First-principles data

Within DFT-HSE06, Be3Mg3S5Te (P3m1) is found to have a computed smallest direct gap of 2.684 eV and a hole mass (harmonic mean over directions) of 0.376 m_e.
Ba2CdGa2O6 (C2/m) was studied in DFT-r2SCAN, where its lowest optical phonon at the zone centre (negative if imaginary) equals -47.08 cm⁻¹, its mean electronic relative permittivity equals 3.926 and its long-wavelength refractive index (mean over directions) equals 1.981.
Within DFT-r2SCAN, NbPtCu4 (F-43m) (-1.6% biaxial strain in the (110) plane) (remark: without LO-TO splitting) is found to have a highest zone-center phonon frequency of 394 cm-1.
Within DFT-PBEsol, Ga3AlAs4 (P3m1) is found to have a computed band gap of 0.59 eV. In the lab, Ga0.75Al0.25As (alloy, F-43m) shows a band gap of 1.81 eV (film, 300 K, direct, reflectivity).